DFT results

compound & symmetry & system & functional & remark & result \\
\hline
isolated Co atom on suspended defect-free single-layer 2H-WSe$_{2}$, strained 4% biaxially in tension & - & - & r2SCAN+rVV10 & not checked against measurements; a trap on the path costs more to leave & ΔE‡ for passage through the sheet, relative to the landing site 0.36 eV \\
O vacancy in an W(110)/monoclinic HfO$_{2}$(010)/W(110) stack with 5.6 more O per nm² & - & 3-fold Hf-coordinated site in m-HfO$_{2}$, 7.3 Å from the electrode's outermost plane at interface 2, 9.4×10¹³ cm⁻² & r2SCAN & one site in one model; another charge is nearly as low & defect charge state in electronic equilibrium with the electrode 1 e; defect-to-electrode electron transfer (Bader charge analysis) 0.39; smallest Hf-Hf separation across the vacancy 3.45 Å \\
polar orthorhombic (Pca21) ZrO2 with La on 3.12% of the cation sites and Cl on 1.56% of the anion sites & - & stress-free, one quasi-random Zr31LaO63Cl cell & r2SCAN & - & mean static k value at fixed strain 26.6; κ along the long axis a (static, fixed strain) 22.5; static dielectric constant along b at fixed strain 29.0; ε$_{33}$^S (static, polar axis c) 28.3 \\
electron-attachment-induced cleavage of vapor-phase BiOF into neutral BiO and the atomic fluorine anion & - & - & r2SCAN-D4//ωB97X-D3(BJ) & not checked against measurements & thermodynamic threshold (T = 0 K) 0.69 eV \\
F/Si(100)-(2×1) with F-Si-Si-F dimers & - & etch step (*Si)2(*SiF)SiF + HF(g) → (*Si)(*SiF)SiF2 + *SiH (HF breaking the Si-Si back bond; doped with P; P in place of a subsurface Si, two bonds from the site), periodic slab with a lateral area of 1.18 nm² & HSE06-D3(BJ)//r2SCAN+rVV10 & a state is metallic, and so sensitive to the k-mesh; its electronic state is in doubt; its k-points omit Γ, so the gap may be too wide & theoretical E$_{gap}$ (thin slab, incl. surface states, before reaction) 0.00 eV; theoretical thin-slab energy gap at the reaction saddle point, taking surface states into account 0.00 eV \\
amorphous oxide with a metal composition of In:Ga:Zn = 1:1:2 & - & O atom (bonded to 1 In, 1 Ga and 2 Zn; 3.93 Å from the defect) at an O vacancy holding one H (charge +1; as H on metal; the missing O was bonded to 1 In, 1 Ga and 2 Zn; nearest metals Zn at 1.6 Å, In at 2.0 Å, Ga at 2.5 Å, Zn at 3.1 Å and Zn at 3.3 Å) & HSE06 on r2SCAN geometries & such values missed their lab check; a learned potential made the glass; includes a lasting rearrangement of the glass & oxygen-17 quadrupolar coupling C_Q 2.66 MHz \\
O-site vacancy in 1:2 In:Ga amorphous oxide (cation atomic ratio) & - & realization no. 1 of the 180-atom cell, electron chemical potential at the CBM, atomic reference ½O$_{2}$ & HISS & a learned potential made the glass; not checked against measurements; corrected for the glass's own relaxation & defect formation energy at the lowest-energy site, q = +2 2.85 eV \\
the gas-phase reaction WHF5 → WF5 + H & - & - & ωB97M(2)//PBE0-D3(BJ) & not checked against measurements & bond dissociation enthalpy at 298 K 203.4 kJ mol⁻¹ \\
the gas-phase dissociative ionization e⁻ + TiCl(NMe2)2 → TiCl(NMe2) + NMe2⁺ + 2 e⁻ & - & - & r2SCAN-D4//ωB97X-D3(BJ) & not checked against measurements; a ground state's spin is unsure; the ion is taken intact, though it has a lower isomer & thermodynamic threshold (T = 0 K) 12.05 eV \\
3R-MoS$_{2}$ & R3m & interstitial As atom (As$_{i}$) & DD-RSH-CAM & a lower state may be missing; a charge may not be stable; this method missed its lab check & transition level ε(2+/3+) measured from the VBM 0.23 eV; transition level ε(2+/3+) measured down from the CBM 1.15 eV; transition level ε(+/2+) measured from the VBM 0.34 eV; transition level ε(+/2+) measured down from the CBM 1.04 eV \\
non-crystalline SiCN hydrogenated to 21 at.% H (cell formula Si$_{46}$N$_{32}$C$_{26}$H$_{28}$) & - & reaction Si-C + NH3 → Si-NH2 + H-C of one molecule with one Si-C bond, at one 1.91 Å bond picked as typical, with the attacked Si bonded to 2 N and 2 C, and the leaving C to 4 Si at angles of 98°, 118° and 137° to the bond, at the transition state & r2SCAN+rVV10 & the glass is a bond-switching model & Bader effective charge of the Si being attacked 2.84 e; Bader charge on the leaving C atom -2.43 e; AIM charge on the nitrogen atom from the reactant molecule -1.52 e; net Bader charge on the transferring H 0.30 e \\
bare W(110) & - & inhibitor layer of benzaldehyde (bound by benzaldehyde → C7H5O* + ½ H2), 1.48 nm² cell & optB88-vdW//r2SCAN+rVV10 & r2SCAN+rVV10 missed its lab check on layers' densities and losses & incremental reaction energy per molecule from 0 to 0.7 molecules per nm² -3.33 eV; incremental reaction energy per molecule from 0.7 to 1.3 molecules per nm² -3.45 eV; incremental reaction energy per molecule from 1.3 to 2 molecules per nm² -2.94 eV; incremental reaction energy per molecule from 2 to 2.7 molecules per nm² -1.24 eV \\